Computed values

Calculations on VSb3N5 in Cm with MACE-MPA-0 (machine-learned potential) yield a minimum optical phonon frequency ω_min at the Γ point (imaginary modes negative) of 38.59 1/cm.